Simulation summary

Compound, System, Functional, Remark, Electron affinity [eV]
SnGeBi4Te8, "sheet, +2.4% biaxial strain in its plane", DFT-PBEsol, -, 4.66
CdZnCl4 (cadmium zinc chloride), "nanosheet, in-plane εxx = εyy = +1%", DFT-PBE, -, 3.99
GeAs2STe3, "sheet, on the lattice of GeSb2STe3", DFT (LDA), doubtful, 5.36
HfPtS2Te2, nanosheet, DFT-PBE, doubtful, 4.49
GaSBr, "nanosheet, in-plane εxx = εyy = +1%", DFT-r2SCAN, -, 4.90
InCl3 (indium chloride), nanosheet, BLYP, -, 4.52
GaS (gallium sulfide), nanosheet, DFT-PBE, doubtful, 3.93
ZrSSe, sheet, DFT-PBE, -, 5.19
WMoSe3Te, "nanosheet, uniaxial strain of +1.5% parallel to the shortest primitive vector, no Poisson relaxation", DFT-PBEsol, doubtful, 4.02
Cd2PCl, "sheet, +2.4% uniaxial strain in its plane, at right angles to a shortest lattice vector, other dimensions held", PBE+D3, doubtful, 4.39
BiSbS3, "nanosheet, in-plane εxx = εyy = -1.6%", DFT-PBE, doubtful, 5.11
WSe2 (tungsten selenide), nanosheet, HSEsol, -, 3.54